[r2SCAN+rVV10] melt-quenched amorphous 64HfO2-30SiO2-6TiO2 (mol%) (remark: a learned potential made the glass): harmonic vibrational heat capacity per unit mass at 500 K = 0.408 kJ/(kg K), harmonic vibrational heat capacity per unit mass at 600 K = 0.425 kJ/(kg K)
[r2SCAN+rVV10] melt-quenched amorphous Sb49Ge17Te34 (remark: a learned potential made the glass): density = 5.923 g/cm³, Young's modulus = 29.278 GPa, CN_avg = 2.976, average distance between bonded atoms = 2.815 angstrom, energy of formation from the elements = 0.074 eV/atom
[r2SCAN+rVV10] melt-quenched amorphous 56.2Ta2O5-32.8SiO2-10.9TiO2 (mol%) (remark: a learned potential made the glass): density = 6.05 g/cm³
[r2SCAN+rVV10] melt-quenched amorphous 63SiO2-25GeO2-12ZrO2 (mol%) (remark: a learned potential made the glass; the cells have voids; this method failed its lab check; its conductivities tend to be low): Allen-Feldman thermal conductivity at 100 K = 0.395 W/mK, Allen-Feldman thermal conductivity at 150 K = 0.516 W/mK, Allen-Feldman thermal conductivity at 200 K = 0.595 W/mK, Allen-Feldman thermal conductivity at 250 K = 0.650 W/mK, Allen-Feldman thermal conductivity at 400 K = 0.750 W/mK, Allen-Feldman thermal conductivity at 500 K = 0.787 W/mK